We ran r2SCAN on an antimony substitutional on germanium (site 4 of 4) in ordered Sn0.375Si0.125Ge0.5 [No. 156] (6.25% Sb substitution) and found that its density of states within about 0.4 eV of the Fermi level is 0.122 states/eV per atom.
When SiGeN2O [No. 9] is calculated with LDA (remark: doubtful: it includes the strain energy of another functional's geometry), the energy of formation is -1.35 eV/atom.
We ran HSE06@PBE on the (0001) surface of beta-Si3N4 [P63/m] (7.3 Å film) and found that its electron affinity is 3.34 eV. As measured, Si3N4 (amorphous) has an electron affinity of 2.1 eV.
When the (110) face of L10 IrV (7.7 Å thick film) is calculated with vdW-DF-cx (remark: doubtful: it includes the strain energy of another functional's geometry), the surface energy is 3.74 J/m2.
When ordered InP0.6As0.4 [No. 8] is calculated with r2SCAN, the lattice constant a is 14.04 Å, the lattice constant b is 4.234 Å and the lattice constant c is 10.37 Å.
When an oxygen substitutional on nitrogen (site 1 of 4) in HfSi2N4 [No. 9] (12.5% O substitution) is calculated with PBE, the lattice constant a is 6.286 Å, the lattice constant b is 9.770 Å, the lattice constant c is 5.660 Å, the mean distance from the doped site to its 2 nearest neighbours is 1.754 Å and the change in volume per atom is 1.099 %.
We ran r2SCAN+rVV10 on IrNiGaBi [No. 31] (remark: doubtful: it includes the strain energy of another functional's geometry) and found that its energy of formation is -0.09 eV/atom.
When the (100) face of θ-Al2O3 (17.2 Å thick film) is calculated with HSE06@PBE, the theoretical band gap is 6.18 eV. As measured, bulk Al2O3 (θ, C2/m) has a band gap of 7.4 eV.